First-principles data

| Crystal | Case | Method | Remark | Base-10 logarithm of the rate constant in s⁻¹ at 200 °C | Base-10 logarithm of the rate constant in s⁻¹ at 300 °C | Base-10 logarithm of the rate constant in s⁻¹ at 400 °C |
|---|---|---|---|---|---|---|
| B out-diffusion at the Si-terminated C54-TiSi2(111) surface | axes a < b < c, 1.5 B atoms/nm², from its most stable site 2.15 to 4.3 Å deep to that up to 2.15 Å deep | rev-vdW-DF2 + harmonic transition-state theory | not checked against measurements; the clean surface is partly reconstructed | 2.3 | 4.2 | 5.6 |